molybdenite (moly disulfide) [P6_3/mmc], P_S–V_Mo, 2H polytype, at the measured lattice, charge -3, C1 but nearly Cs symmetry by DFT (r2SCAN) (remark: the structure may be metastable in r2SCAN) -> bond length P-S (at the defect) 2.084 Å, net spin moment 0 μB
Ge(001)–GeO2 interface, O atom (bonded to 2 Ge at 1.75 to 1.78 Å with an angle of 135°; 3.6 Å from the defect's centre; 0.8 Å into the amorphous GeO2 from the interface) at a Ge dangling bond (backed by three Ge) (charge -1; 1.3 Å into the Ge from the interface) in a stack by PBEsol ΔSCF on HSE06 geometries (remark: atoms' shifts narrowly missed their lab check; one small model of the interface) -> core-level O 1s binding-energy shift (relative to the same atom without the defect) -0.54 eV, initial-state part of the O 1s shift (relative to the same atom without the defect) -0.48 eV, final-state (screening) part of the O 1s shift (relative to the same atom without the defect) -0.06 eV
gallium mononitride, Mn_Ga–F_i, charge +2, spin 1/2, about Cs symmetry, nucleus: Ga with 4 N at 1.93 to 1.99 Å, 3.19 Å from the atom with the most spin, mean of 2 alike by PBEsol on HSE06 geometries (remark: may be spin-contaminated; the sign means little, as η is near 1) -> quadrupole coupling eQVzz/h of ⁶⁹Ga 12.2 MHz
hexagonal La2O3 [P-3m1], Al on La's site next to Y on La's site, charge +1, spin 1/2, about C1 symmetry, nucleus: La with 7 O at 2.35 to 2.69 Å, 2.6 Å from the atom with the most spin by r²SCAN on HSE06 geometries (remark: a lower, rearranged state exists) -> net spin on the atom (in its Voronoi cell) -0.004 electrons
Ge4SeS3 [P-1], point defect Pt_i, an ordered alloy by r²SCAN+rVV10 with HSE06 band edges (remark: a lower state may be missing) -> zero phonon line (electron capture at charge +2) 1.08 eV, relaxation energy (electron capture at charge +2) 0.62 eV, emission width at 300 K (electron capture at charge +2) 0.43 eV
beta-Ga2O3 [C2/m], Li on Ga's site next to interstitial H, charge +1, spin 1, on the Ga site with 4 O at a mean 1.84 Å, about Cs symmetry by PBEsol on HSE06 geometries -> net spin on all the Ga atoms -0.03 electrons, net spin on all the H atoms 0.00 electrons, net spin on all the Li atoms -0.01 electrons, net spin on all the O atoms 2.04 electrons
cubic boron nitride, point defect Si_B, charge 0, spin 1/2, about C3v symmetry, nucleus: B with 4 N at 1.54 to 1.57 Å, 2.61 Å from the atom with the most spin, mean of 6 alike by hybrid DFT (HSE06) (remark: this charge is never the stable one; the cell is far too small for this state) -> quadrupole coupling eQVzz/h of ¹¹B 0.51 MHz, field-gradient asymmetry η 0.77, net spin on the atom (in its Voronoi cell) 0.010 electrons, net p spin on the atom (in its PAW sphere) 0.003 electrons
Y/H co-substituted polar orthorhombic HfO2, Y at 6.25% of the cation sublattice and H at 3.12% of the anion sublattice, stress-free, one quasi-random Hf30Y2O62H2 cell, single domain, axis 1 the long one and 3 along the polarization as counted from fluorite by DFT (r2SCAN) (remark: not checked against measurements) -> piezoelectric constant d33 -1.6 pm/V, piezoelectric constant d31 -3.4 pm/V, piezoelectric constant d32 -1.8 pm/V, piezoelectric constant d15 -3.0 pm/V, piezoelectric constant d24 6.2 pm/V, piezoelectric constant d33,f of a clamped film (along c) -3.09 pm/V